Simulation summary

With DFT (PBEsol), we obtain for W2MoMnB4 in Pmm2 a mean spin polarisation of a current that phonons alone scatter of -10 %, a largest spin polarisation along any direction of a current that phonons alone scatter of 36 %, a size of the mean spin polarisation of a current that phonons alone scatter of 10 % and a phonon-limited resistivity at 300 K along the best direction of 13.31 μΩ cm. Calculations on L10 FeNi with DFT (PBEsol) yield a mean spin polarisation of a current that phonons alone scatter of 75 %, a largest spin polarisation along any direction of a current that phonons alone scatter of 77 %, a size of the mean spin polarisation of a current that phonons alone scatter of 75 % and a phonon-limited resistivity at 300 K along the best direction of 2.64 μΩ cm.